First-principles data

1. ferroelectric orthorhombic HfO₂, substitutional fluorine on the oxygen site next to substitutional nitrogen on the oxygen site (F_O–N_O), charge +1, spin 1/2, on the O site with 3 Hf at a mean 2.10 Å and the O site with 3 Hf at a mean 2.10 Å, about C1 symmetry, nucleus: Hf with 1 N at 2.10 Å and 6 O at 2.13 to 2.22 Å, 2.1 Å from the atom with the most spin: DD-PBE0 on HSE06 geometries (remark: the electron may be partly the host's own) ∫(ρ↑ − ρ↓) dV over the atom's Voronoi cell -0.002 electrons
2. 4H-SiC [P6₃mc, No. 186], substitutional rhodium on the silicon site (Rh_Si), 4H polytype, charge -1, spin 1, on the hexagonal site of Si, about Cs symmetry, nucleus: Rh with 4 C at 2.01 to 2.08 Å, part of the defect and with the most spin: PBEsol on HSE06 geometries (remark: the ground state is unsure) ∫(ρ↑ − ρ↓) dV over the atom's Voronoi cell 0.730 electrons